| Crystal | Case | Theory | Remark | Bond dissociation energy D_0 [eV] |
|---|---|---|---|---|
| gas-phase dissociation SeMe(NiPr2) → Se(NiPr2) + CH3 | - | CCSD(T)//ωB97X-D3(BJ) | not checked against measurements | 2.13 |
| gas-phase dissociation Cu(nacnac)(NCMe) → Cu(NCMe) + nacnac | NCMe: acetonitrile, nacnac: N,N'-dimethyl-2,4-pentanediiminato | PBE0-D3(BJ)//ωB97X-D3(BJ) | not checked against measurements | 4.00 |
| gas-phase dissociation V(O)Et3 → VEt3 + O | - | ωB97M-V//ωB97X-D3(BJ) | not checked against measurements | 6.21 |
| the gas-phase dissociation MgCp(OSiMe3) → MgCp + OSiMe3 | - | PBE0-D3(BJ)//ωB97X-D3(BJ) | not checked against measurements | 4.74 |
| gas-phase dissociation LaEt2(NH2) → LaEt2 + NH2 | - | r2SCAN-D4//ωB97X-D3(BJ) | not checked against measurements | 3.86 |
| dissociation of WF5(OH) into WF4(OH) and F in the gas phase | - | CCSD(T)//ωB97X-D3(BJ) | not checked against measurements | 4.76 |
| gas-phase dissociation Zr(tBu)(OMe)3 → Zr(OMe)3 + tBu | - | PBE0-D3(BJ)//ωB97X-D3(BJ) | not checked against measurements | 2.45 |
| the gas-phase dissociation Cr(CO)5(N2) → Cr(CO)5 + N2 | - | PBE0-D3(BJ)//ωB97X-D3(BJ) | not checked against measurements | 0.94 |
| gas-phase dissociation Sc(NH2)(OEt)2 → Sc(NH2)(OEt) + OEt | - | CCSD(T)//ωB97X-D3(BJ) | not checked against measurements; a structure keeps a stray imaginary mode | 5.18 |
| the gas-phase dissociation Se(NEt2)(OH) → Se(OH) + NEt2 | - | PBE0-D3(BJ)//ωB97X-D3(BJ) | not checked against measurements | 2.15 |
| gas-phase dissociation Cu(nacnac)(PF3) → Cu(PF3) + nacnac | nacnac: N,N'-dimethyl-2,4-pentanediiminato | r2SCAN-D4//ωB97X-D3(BJ) | not checked against measurements | 4.62 |
| gas-phase dissociation Cu(nacnac)(CNMe) → Cu(nacnac) + CNMe | CNMe: methyl isocyanide, nacnac: N,N'-dimethyl-2,4-pentanediiminato | PBE0-D3(BJ)//ωB97X-D3(BJ) | not checked against measurements | 1.55 |
| reaction Ru(CO)3(PH3)(g) → Ru(CO)2(PH3)(g) + CO(g) | - | CCSD(T)//ωB97X-D3(BJ) | not checked against measurements; some of this molecule's thresholds have a large triples correction | 1.74 |
| gas-phase dissociation VH(OEt)3 → V(OEt)3 + H | - | ωB97M-V//ωB97X-D3(BJ) | not checked against measurements | 2.13 |
| gas-phase dissociation Pt(MeCp)Me2(NH2) → Pt(MeCp)Me2 + NH2 | - | r2SCAN-D4//ωB97X-D3(BJ) | not checked against measurements | 2.05 |
| gas-phase dissociation MnCp(CO)(PH3) → MnCp(PH3) + CO | - | PBE0-D3(BJ)//ωB97X-D3(BJ) | not checked against measurements; a ground state's spin is unsure | 1.25 |